{"formula": "C40 TaSi2", "sg": "P6422", "xc": "MACE-MPA-0 (a learned potential that was trained on PBE), at its own relaxed structure and not DFT's", "formation enthalpy [eV atom⁻¹]": -0.5, "measured": "formation enthalpy -28 kcal/mol, or -0.405 eV/atom (C40)"}
{"formula": "mercury(II) sulfate", "sg": "Pmn21, #31", "xc": "r²SCAN+D3", "formation enthalpy [eV atom⁻¹]": -1.2, "measured": "formation enthalpy -166.6 kcal/mol (291 K)"}